Computed values

Compound & Symmetry & System & Method & Remark & Result & lab value \\
\hline
AgCuIn$_{4}$ & I422, tetragonal & - & PBE+D4 & - & mean density of states in a window of roughly ±0.4 eV centred on E$_{F}$ 0.376 states/eV per atom & - \\
MoOs & P$\bar{6}$m2, hexagonal & - & DFT (PBEsol) & - & mean density of states in a window of roughly ±0.2 eV centred on E$_{F}$ 0.829 states/eV per atom; mean Fermi speed 4.961 10⁵ m/s & - \\
Ge$_{6}$STe$_{5}$ & P1, triclinic & - & DFT (LDA) & - & calculated width of the largest electronic gap close to E$_{F}$ 0.431 eV; calculated energy gap between occupied and unoccupied states 0.431 eV & - \\
NaLaOSe & R3m, rhombohedral & - & SevenNet-0+D3(BJ) (machine-learned potential) & without LO-TO splitting & maximum zone-center phonon frequency (no LO-TO splitting) 285 cm⁻¹ & - \\
GeBiSb3Te7 & P3m1 & neutral Sb vacancy (site 2 of 3), 36-atom cell, from the pure elements & rev-vdW-DF2 & - & ΔE$_{f}$ 1.68 eV & - \\
In2AlGaP3As & Cm & - & MACE-MPA-0 (machine-learned potential) & - & bulk modulus K 75 GPa & - \\
In$_{3}$PAsSb & Imm2, orthorhombic & - & DFT (r2SCAN) & - & average volume per atom 29.6 A^3/atom & - \\
romarchite (stannous oxide) & - & - & DFT (LDA) & - & formation enthalpy -1.51 eV atom⁻¹ & formation enthalpy = -1.481 eV/atom (romarchite) \\
V$_{3}$CrO$_{8}$ & Cmmm, orthorhombic & - & HSEsol & - & maximum site-projected spin moment 2.291 μ_B & - \\
ordered TiTe$_{0.25}$S$_{0.75}$ & P$\bar{6}$m2, hexagonal & W atom occupying a Ti lattice site (WTi) (3-fold site), x_W = 25% & DFT (r2SCAN) & - & mean density of states in a window of roughly ±0.4 eV centred on E$_{F}$ 0.760 states/eV per atom & - \\
Sc$_{2}$In$_{2}$AlN$_{5}$ & Imm2, orthorhombic & - & DFT (PBE) & doubtful & hole eff. mass (directional harmonic avg.) 0.439 m0 & - \\
Pb2TeS & R-3m & (11-20) surface, 4.4 Å film & DFT (PBE) & - & E$_{vac}$ − E$_{VBM}$ 4.78 eV & - \\
ordered Hf$_{0.2}$Ti$_{0.8}$N & R$\bar{3}$m, rhombohedral & - & PET-OMAD-S (machine-learned potential) & - & second-order elastic constant C$_{44}$ 196.4 GPa; Poisson's ratio ν$_{H}$ in the Hill approximation 0.249 & - \\
TiHfCN & I$\bar{4}$m2, tetragonal & neutral N monovacancy (VN) (next to 4 Hf and 2 Ti), simulation box of 32 atoms & DFT (r2SCAN) & - & mean density of states in a window of roughly ±0.4 eV centred on E$_{F}$ 0.291 states/eV per atom & - \\
Ti$_{2}$CN (100) surface & Pmmn, orthorhombic & 4.5 Å thin film & DFT (PBEsol) & - & E$_{vac}$ − E$_{F}$ 3.79 eV & - \\
AgTaS$_{3}$ & Cmcm, orthorhombic & P atom occupying a S lattice site (PS) (4-fold site), sublattice concentration 1/18 & DFT (PBEsol) & - & a-axis length 3.313 Å; unit cell dimension b 14.02 Å; c 7.683 Å; mean dopant–neighbour distance over the 4 closest atoms 2.458 Å; ΔV$_{atom}$/V$_{atom}$ -0.364 % & - \\
ordered Hf$_{0.5}$Ti$_{0.5}$S$_{2}$ & Pc, monoclinic & - & DFT (PBEsol) & doubtful: the gap is so narrow that the bands may be inverted & conduction-band effective mass 0.88 m0 & - \\
ReNCl4 & I4 & neutral Re vacancy, 24-atom cell, from the pure elements & rev-vdW-DF2 & - & ΔE$_{f}$ 5.35 eV & - \\
ordered CdS$_{0.2}$Se$_{0.8}$ (11$\bar{2}$0) surface & R3m, rhombohedral & 8.7 Å thin film & DFT (PBE) & - & E$_{vac}$ − E$_{VBM}$ 5.78 eV & - \\
CsHgSb & P6$_{3}$/mmc, hexagonal & Ge atom occupying a Sb lattice site (GeSb), sublattice concentration 1/8 & revTPSS & doubtful & total spin magnetic moment of the cell 0.438 μ_B; maximum site-projected spin moment 0.053 μ_B & - \\
tolbachite (cupric chloride) & - & 2D sheet, 1 layer thick & r²SCAN+D3(BJ) & - & calculated E$_{gap}$ 0.84 eV & - \\
Sr3CdIrO6 & R-3c & Ga substituting for Ir, 1 in 4 & hybrid DFT (HSE06) & - & total spin magnetic moment of the cell 4 μ_B; maximum site-projected spin moment 0.651 μ_B & - \\
LiAlO2 & P41212 & (001) surface, 4.7 Å film & WC & - & calculated E$_{gap}$ 3.52 eV & - \\
ordered Sn$_{0.25}$Si$_{0.75}$ & R3m, rhombohedral & - & DFT (PBE) & - & a-axis length 4.070 Å; c 20.05 Å; mass per unit volume 3.514 g/cm^3; mean NN distance 2.430 Å; average nearest-neighbor distance around Si (CN = 4) 2.477 Å & - \\